{"formula": "LiCu2Ge", "sg": "Fm-3m", "xc": "DFT-r2SCAN", "r2SCAN electron-phonon resistivity at 300 K in the lowest-resistivity direction [micro-ohm cm]": 7.22, "r2SCAN electrical resistivity anisotropy ratio (max/min)": 1, "electron-phonon resistivity at 77 K in the Ziman approximation [micro-ohm cm]": 1.31, "phonon-limited temperature coefficient of resistivity α (r2SCAN, 300 K) [% per K]": 0.358, "τ_Drude (300 K, r2SCAN) [fs]": 11.4, "r2SCAN plasma frequency [eV]": 7.71}
{"formula": "MoNiP2", "sg": "P63/mmc", "xc": "DFT-r2SCAN", "r2SCAN electron-phonon resistivity at 300 K in the lowest-resistivity direction [micro-ohm cm]": 21.55}
{"formula": "Sc3As2Te", "sg": "P-3m1", "xc": "DFT-r2SCAN", "r2SCAN electron-phonon resistivity at 300 K in the lowest-resistivity direction [micro-ohm cm]": 14.86, "r2SCAN electrical resistivity anisotropy ratio (max/min)": 3.64, "ρph(77 K) from Ziman's formula with r2SCAN [micro-ohm cm]": 2.25, "phonon-limited temperature coefficient of resistivity α (r2SCAN, 300 K) [% per K]": 0.38, "τ_Drude (300 K, r2SCAN) [fs]": 24.1, "r2SCAN plasma frequency [eV]": 3.22}
{"formula": "SrCu2Si2", "sg": "I4/mmm", "xc": "DFT-r2SCAN", "r2SCAN electron-phonon resistivity at 300 K in the lowest-resistivity direction [micro-ohm cm]": 7.76, "r2SCAN electrical resistivity anisotropy ratio (max/min)": 1.52, "ρph(77 K) from Ziman's formula with r2SCAN [micro-ohm cm]": 1.32, "phonon-limited temperature coefficient of resistivity α (r2SCAN, 300 K) [% per K]": 0.384, "τ_Drude (300 K, r2SCAN) [fs]": 14.3, "r2SCAN plasma frequency [eV]": 5.83}
{"formula": "ordered Zr1.5Ti0.5Sb", "sg": "P-4m2", "xc": "DFT-r2SCAN", "r2SCAN electron-phonon resistivity at 300 K in the lowest-resistivity direction [micro-ohm cm]": 24.81, "r2SCAN electrical resistivity anisotropy ratio (max/min)": 2.68, "ρph(77 K) from Ziman's formula with r2SCAN [micro-ohm cm]": 4.69, "phonon-limited temperature coefficient of resistivity α (r2SCAN, 300 K) [% per K]": 0.367, "τ_Drude (300 K, r2SCAN) [fs]": 14.9, "r2SCAN plasma frequency [eV]": 3.24}
{"formula": "ZrGa3", "sg": "Pm-3m", "xc": "DFT-r2SCAN", "r2SCAN electron-phonon resistivity at 300 K in the lowest-resistivity direction [micro-ohm cm]": 13.85, "r2SCAN electrical resistivity anisotropy ratio (max/min)": 1, "ρph(77 K) from Ziman's formula with r2SCAN [micro-ohm cm]": 2.47, "phonon-limited temperature coefficient of resistivity α (r2SCAN, 300 K) [% per K]": 0.35, "τ_Drude (300 K, r2SCAN) [fs]": 6.0, "r2SCAN plasma frequency [eV]": 7.70}
{"formula": "LaIrSiH", "sg": "P4/nmm", "xc": "DFT-r2SCAN", "r2SCAN electron-phonon resistivity at 300 K in the lowest-resistivity direction [micro-ohm cm]": 42.97}
{"formula": "CeNiAl", "sg": "P-62m", "xc": "DFT-r2SCAN", "r2SCAN electron-phonon resistivity at 300 K in the lowest-resistivity direction [micro-ohm cm]": 41.05}
{"formula": "YPt3H", "sg": "P63/mmc", "xc": "DFT-r2SCAN", "r2SCAN electron-phonon resistivity at 300 K in the lowest-resistivity direction [micro-ohm cm]": 9.49, "r2SCAN electrical resistivity anisotropy ratio (max/min)": 8.32, "ρph(77 K) from Ziman's formula with r2SCAN [micro-ohm cm]": 4.23, "phonon-limited temperature coefficient of resistivity α (r2SCAN, 300 K) [% per K]": 0.365, "τ_Drude (300 K, r2SCAN) [fs]": 25.1, "r2SCAN plasma frequency [eV]": 2.92}
{"formula": "YCuSi", "sg": "P-6m2", "xc": "DFT-r2SCAN", "r2SCAN electron-phonon resistivity at 300 K in the lowest-resistivity direction [micro-ohm cm]": 21.49, "r2SCAN electrical resistivity anisotropy ratio (max/min)": 1.59, "ρph(77 K) from Ziman's formula with r2SCAN [micro-ohm cm]": 3.45, "phonon-limited temperature coefficient of resistivity α (r2SCAN, 300 K) [% per K]": 0.37, "τ_Drude (300 K, r2SCAN) [fs]": 10.5, "r2SCAN plasma frequency [eV]": 4.35}
{"formula": "AcPdGe2Si", "sg": "I4mm", "xc": "DFT-r2SCAN", "r2SCAN electron-phonon resistivity at 300 K in the lowest-resistivity direction [micro-ohm cm]": 12.04, "r2SCAN electrical resistivity anisotropy ratio (max/min)": 3.28, "ρph(77 K) from Ziman's formula with r2SCAN [micro-ohm cm]": 2.46, "phonon-limited temperature coefficient of resistivity α (r2SCAN, 300 K) [% per K]": 0.365, "τ_Drude (300 K, r2SCAN) [fs]": 12.1, "r2SCAN plasma frequency [eV]": 5.07}
{"formula": "YMgCd2", "sg": "Fm-3m", "xc": "DFT-r2SCAN", "r2SCAN electron-phonon resistivity at 300 K in the lowest-resistivity direction [micro-ohm cm]": 11.02, "r2SCAN electrical resistivity anisotropy ratio (max/min)": 1, "ρph(77 K) from Ziman's formula with r2SCAN [micro-ohm cm]": 2.16, "phonon-limited temperature coefficient of resistivity α (r2SCAN, 300 K) [% per K]": 0.35, "τ_Drude (300 K, r2SCAN) [fs]": 15.3, "r2SCAN plasma frequency [eV]": 5.38}
{"formula": "Y2RhAl", "sg": "Fm-3m", "xc": "DFT-r2SCAN", "r2SCAN electron-phonon resistivity at 300 K in the lowest-resistivity direction [micro-ohm cm]": 29.06, "r2SCAN electrical resistivity anisotropy ratio (max/min)": 1, "ρph(77 K) from Ziman's formula with r2SCAN [micro-ohm cm]": 6.22, "phonon-limited temperature coefficient of resistivity α (r2SCAN, 300 K) [% per K]": 0.346, "τ_Drude (300 K, r2SCAN) [fs]": 8.0, "r2SCAN plasma frequency [eV]": 4.58}
{"formula": "MgCuGe", "sg": "P4/nmm", "xc": "DFT-r2SCAN", "r2SCAN electron-phonon resistivity at 300 K in the lowest-resistivity direction [micro-ohm cm]": 7.67, "r2SCAN electrical resistivity anisotropy ratio (max/min)": 1.77, "ρph(77 K) from Ziman's formula with r2SCAN [micro-ohm cm]": 1.36, "phonon-limited temperature coefficient of resistivity α (r2SCAN, 300 K) [% per K]": 0.36, "τ_Drude (300 K, r2SCAN) [fs]": 15.2, "r2SCAN plasma frequency [eV]": 6.00}
{"formula": "ZrTaWTc3", "sg": "P3m1", "xc": "DFT-r2SCAN", "r2SCAN electron-phonon resistivity at 300 K in the lowest-resistivity direction [micro-ohm cm]": 5.26, "r2SCAN electrical resistivity anisotropy ratio (max/min)": 1.03, "ρph(77 K) from Ziman's formula with r2SCAN [micro-ohm cm]": 0.68, "phonon-limited temperature coefficient of resistivity α (r2SCAN, 300 K) [% per K]": 0.374, "τ_Drude (300 K, r2SCAN) [fs]": 31.7, "r2SCAN plasma frequency [eV]": 5.36}
{"formula": "Y2MgHfSb2", "sg": "P-4m2", "xc": "DFT-r2SCAN", "r2SCAN electron-phonon resistivity at 300 K in the lowest-resistivity direction [micro-ohm cm]": 40.15, "r2SCAN electrical resistivity anisotropy ratio (max/min)": 2.98, "ρph(77 K) from Ziman's formula with r2SCAN [micro-ohm cm]": 9.97, "phonon-limited temperature coefficient of resistivity α (r2SCAN, 300 K) [% per K]": 0.35, "τ_Drude (300 K, r2SCAN) [fs]": 11.7, "r2SCAN plasma frequency [eV]": 2.85}
{"formula": "ScMgAu3", "sg": "I4mm", "xc": "DFT-r2SCAN", "r2SCAN electron-phonon resistivity at 300 K in the lowest-resistivity direction [micro-ohm cm]": 11.38, "r2SCAN electrical resistivity anisotropy ratio (max/min)": 3.95, "ρph(77 K) from Ziman's formula with r2SCAN [micro-ohm cm]": 3.02, "phonon-limited temperature coefficient of resistivity α (r2SCAN, 300 K) [% per K]": 0.35, "τ_Drude (300 K, r2SCAN) [fs]": 12.5, "r2SCAN plasma frequency [eV]": 5.09}
{"formula": "LiMgIrZn", "sg": "F-43m", "xc": "DFT-r2SCAN", "r2SCAN electron-phonon resistivity at 300 K in the lowest-resistivity direction [micro-ohm cm]": 6.31, "r2SCAN electrical resistivity anisotropy ratio (max/min)": 1, "ρph(77 K) from Ziman's formula with r2SCAN [micro-ohm cm]": 1.10, "phonon-limited temperature coefficient of resistivity α (r2SCAN, 300 K) [% per K]": 0.36, "τ_Drude (300 K, r2SCAN) [fs]": 19.1, "r2SCAN plasma frequency [eV]": 6.37}
{"formula": "LaNiPO", "sg": "P4/nmm", "xc": "DFT-r2SCAN", "r2SCAN electron-phonon resistivity at 300 K in the lowest-resistivity direction [micro-ohm cm]": 39.42}
{"formula": "YbCu2Si2", "sg": "I4/mmm", "xc": "DFT-r2SCAN", "r2SCAN electron-phonon resistivity at 300 K in the lowest-resistivity direction [micro-ohm cm]": 7.30, "r2SCAN electrical resistivity anisotropy ratio (max/min)": 1.24, "electron-phonon resistivity at 77 K in the Ziman approximation [micro-ohm cm]": 1.16, "phonon-limited temperature coefficient of resistivity α (r2SCAN, 300 K) [% per K]": 0.385, "τ_Drude (300 K, r2SCAN) [fs]": 26.1, "r2SCAN plasma frequency [eV]": 4.73}
{"formula": "CaCu2Al2", "sg": "I4/mmm", "xc": "DFT-r2SCAN", "r2SCAN electron-phonon resistivity at 300 K in the lowest-resistivity direction [micro-ohm cm]": 7.61, "r2SCAN electrical resistivity anisotropy ratio (max/min)": 1.53, "ρph(77 K) from Ziman's formula with r2SCAN [micro-ohm cm]": 1.20, "phonon-limited temperature coefficient of resistivity α (r2SCAN, 300 K) [% per K]": 0.374, "τ_Drude (300 K, r2SCAN) [fs]": 12.9, "r2SCAN plasma frequency [eV]": 6.64}
{"formula": "Heusler Ru2TiAl", "xc": "DFT-r2SCAN", "r2SCAN electron-phonon resistivity at 300 K in the lowest-resistivity direction [micro-ohm cm]": 23.12, "r2SCAN electrical resistivity anisotropy ratio (max/min)": 1, "ρph(77 K) from Ziman's formula with r2SCAN [micro-ohm cm]": 2.65, "phonon-limited temperature coefficient of resistivity α (r2SCAN, 300 K) [% per K]": 0.38, "τ_Drude (300 K, r2SCAN) [fs]": 8.9, "r2SCAN plasma frequency [eV]": 4.87}
{"formula": "spinel CuRh2S4", "sg": "Fd-3m", "xc": "DFT-r2SCAN", "r2SCAN electron-phonon resistivity at 300 K in the lowest-resistivity direction [micro-ohm cm]": 206.59, "r2SCAN electrical resistivity anisotropy ratio (max/min)": 1, "ρph(77 K) from Ziman's formula with r2SCAN [micro-ohm cm]": 31.41, "phonon-limited (1/ρ)(dρ/dT) at T = 300 K [% per K]": 0.374, "τ_Drude (300 K, r2SCAN) [fs]": 6.6, "r2SCAN plasma frequency [eV]": 1.90}
{"formula": "ScNbB4", "sg": "P6/mmm", "xc": "DFT-r2SCAN", "r2SCAN electron-phonon resistivity at 300 K in the lowest-resistivity direction [micro-ohm cm]": 7.08, "r2SCAN electrical resistivity anisotropy ratio (max/min)": 1.74, "ρph(77 K) from Ziman's formula with r2SCAN [micro-ohm cm]": 0.37, "phonon-limited (1/ρ)(dρ/dT) at T = 300 K [% per K]": 0.526, "τ_Drude (300 K, r2SCAN) [fs]": 30.2, "r2SCAN plasma frequency [eV]": 4.43}
{"formula": "Sc3BBi", "sg": "Pm-3m", "xc": "DFT-r2SCAN", "r2SCAN electron-phonon resistivity at 300 K in the lowest-resistivity direction [micro-ohm cm]": 36.14, "r2SCAN electrical resistivity anisotropy ratio (max/min)": 1, "ρph(77 K) from Ziman's formula with r2SCAN [micro-ohm cm]": 4.82, "phonon-limited temperature coefficient of resistivity α (r2SCAN, 300 K) [% per K]": 0.38, "electron mean free time in the Drude model at 300 K [fs]": 14.1, "r2SCAN plasma frequency [eV]": 3.10}
{"formula": "Li2ZnGe", "sg": "P63/mmc", "xc": "DFT-r2SCAN", "r2SCAN electron-phonon resistivity at 300 K in the lowest-resistivity direction [micro-ohm cm]": 20.21, "r2SCAN electrical resistivity anisotropy ratio (max/min)": 4.81, "ρph(77 K) from Ziman's formula with r2SCAN [micro-ohm cm]": 3.92, "phonon-limited temperature coefficient of resistivity α (r2SCAN, 300 K) [% per K]": 0.38, "τ_Drude (300 K, r2SCAN) [fs]": 24.0, "r2SCAN plasma frequency [eV]": 2.72}
{"formula": "ZrBe2H2", "sg": "P-3m1", "xc": "DFT-r2SCAN", "r2SCAN electron-phonon resistivity at 300 K in the lowest-resistivity direction [micro-ohm cm]": 12.16, "r2SCAN electrical resistivity anisotropy ratio (max/min)": 1.63, "ρph(77 K) from Ziman's formula with r2SCAN [micro-ohm cm]": 1.11, "phonon-limited temperature coefficient of resistivity α (r2SCAN, 300 K) [% per K]": 0.565, "electron mean free time in the Drude model at 300 K [fs]": 92.1, "r2SCAN plasma frequency [eV]": 1.80}
{"formula": "rock-salt NbC", "sg": "Fm-3m", "xc": "DFT-r2SCAN", "r2SCAN electron-phonon resistivity at 300 K in the lowest-resistivity direction [micro-ohm cm]": 23.32, "r2SCAN electrical resistivity anisotropy ratio (max/min)": 1, "electron-phonon resistivity at 77 K in the Ziman approximation [micro-ohm cm]": 3.00, "phonon-limited temperature coefficient of resistivity α (r2SCAN, 300 K) [% per K]": 0.40, "τ_Drude (300 K, r2SCAN) [fs]": 3.6, "r2SCAN plasma frequency [eV]": 7.66}
{"formula": "AcPd3", "sg": "Pm-3m", "xc": "DFT-r2SCAN", "r2SCAN electron-phonon resistivity at 300 K in the lowest-resistivity direction [micro-ohm cm]": 6.92, "r2SCAN electrical resistivity anisotropy ratio (max/min)": 1, "ρph(77 K) from Ziman's formula with r2SCAN [micro-ohm cm]": 1.45, "phonon-limited temperature coefficient of resistivity α (r2SCAN, 300 K) [% per K]": 0.34, "τ_Drude (300 K, r2SCAN) [fs]": 31.6, "r2SCAN plasma frequency [eV]": 4.73}
{"formula": "Hf2CP", "sg": "P63/mmc", "xc": "DFT-r2SCAN", "r2SCAN electron-phonon resistivity at 300 K in the lowest-resistivity direction [micro-ohm cm]": 18.73, "r2SCAN electrical resistivity anisotropy ratio (max/min)": 5.46, "ρph(77 K) from Ziman's formula with r2SCAN [micro-ohm cm]": 2.97, "phonon-limited temperature coefficient of resistivity α (r2SCAN, 300 K) [% per K]": 0.42, "τ_Drude (300 K, r2SCAN) [fs]": 9.2, "r2SCAN plasma frequency [eV]": 4.54}
{"formula": "CaPtH3", "sg": "Pm-3m", "xc": "DFT-r2SCAN", "r2SCAN electron-phonon resistivity at 300 K in the lowest-resistivity direction [micro-ohm cm]": 5.52, "r2SCAN electrical resistivity anisotropy ratio (max/min)": 1, "ρph(77 K) from Ziman's formula with r2SCAN [micro-ohm cm]": 0.32, "phonon-limited (1/ρ)(dρ/dT) at T = 300 K [% per K]": 0.69, "τ_Drude (300 K, r2SCAN) [fs]": 19.7, "r2SCAN plasma frequency [eV]": 6.71}
{"formula": "L12 LaSn3", "sg": "Pm-3m", "xc": "DFT-r2SCAN", "r2SCAN electron-phonon resistivity at 300 K in the lowest-resistivity direction [micro-ohm cm]": 26.55, "r2SCAN electrical resistivity anisotropy ratio (max/min)": 1, "ρph(77 K) from Ziman's formula with r2SCAN [micro-ohm cm]": 6.01, "phonon-limited temperature coefficient of resistivity α (r2SCAN, 300 K) [% per K]": 0.34, "τ_Drude (300 K, r2SCAN) [fs]": 3.5, "r2SCAN plasma frequency [eV]": 7.21}